{"compound": "ScWB4", "space_group": "P2/m", "system": "temperature: 600, bands: hse06", "method": "Boltzmann transport with scattering in proportion to the density of states (r2SCAN's bands fitted to HSE06's, with spin-orbit coupling)", "Seebeck coefficient α (no doping, 600 K, 1/τ ∝ DOS) [uV/K]": -57}
{"compound": "Sb2Se3", "space_group": "P-3m1", "system": "temperature: 600, bands: hse06", "method": "Boltzmann transport with scattering in proportion to the density of states (r2SCAN's bands fitted to HSE06's, with spin-orbit coupling)", "Seebeck coefficient α (no doping, 600 K, 1/τ ∝ DOS) [uV/K]": -207}
{"compound": "pyrite-type NiAs₂", "system": "temperature: 600, bands: hse06", "method": "Boltzmann transport with scattering in proportion to the density of states (r2SCAN's bands fitted to HSE06's, with spin-orbit coupling)", "Seebeck coefficient α (no doping, 600 K, 1/τ ∝ DOS) [uV/K]": 23}